First-principles data

At the r²SCAN+rVV10 level, Sn(100) on Nb2O5(111) (B-type pentoxide structure) shows a vertical distance across the interface of 2.29 Å.
At the r²SCAN+rVV10 level, Tl(0001) on Al2O3(0001) (corundum structure) shows a vertical distance across the interface of 2.46 Å.
At the r²SCAN+rVV10 level, the CuZn (110)–orthorhombic perovskite-structured YAlO3 (100) interface shows a vertical distance across the interface of 2.16 Å.
At the r²SCAN+rVV10 level, the Fe (110)–N-terminated ε-Fe2N-structured Ta2N (11−21) interface shows a vertical distance across the interface of 1.34 Å.
According to r²SCAN+rVV10, the Mo (110)–ZrO2-terminated cubic perovskite-structured BaZrO3 (001) interface has a vertical distance across the interface of 1.79 Å.
According to r²SCAN+rVV10, the Ag (001)–SiO2 (001) (α-cristobalite type) interface has a vertical distance across the interface of 1.10 Å.
At the r²SCAN+rVV10 level, Ni(111) on Li2SiO3(100) (lithium metasilicate structure) shows a vertical distance across the interface of 2.30 Å.
At the r²SCAN+rVV10 level, the Cu (111)–In2O3 (01−12) (corundum type) interface shows a vertical distance across the interface of 1.83 Å.
According to r²SCAN+rVV10, the Zn (0001)–wurtzite-structured AlN (10−10) interface has a vertical distance across the interface of 2.38 Å.
At the r²SCAN+rVV10 level, the Ti (0001)–BN (0001) (layered boron nitride type) interface shows a vertical distance across the interface of 1.89 Å.
According to r²SCAN+rVV10, the Cr (110)–fluorite-structured BaF2 (111) interface has a vertical distance across the interface of 1.88 Å.
At the r²SCAN+rVV10 level, the CuPd (110)–rock salt-structured ScN (001) interface shows a vertical distance across the interface of 2.29 Å.
According to r²SCAN+rVV10, the Pt3Sn (111)–pseudobrookite-structured Ta3N5 (110) interface has a vertical distance across the interface of 2.06 Å.
At the r²SCAN+rVV10 level, Ag(111) on Nb2O5(110) (B-type pentoxide structure) shows a vertical distance across the interface of 2.25 Å.
At the r²SCAN+rVV10 level, the CoAl (110)–bixbyite-structured Sc2O3 (110) interface shows a vertical distance across the interface of 1.25 Å.
At the r²SCAN+rVV10 level, the Ag (111)–rock salt-structured BaO (001) interface shows a vertical distance across the interface of 2.99 Å.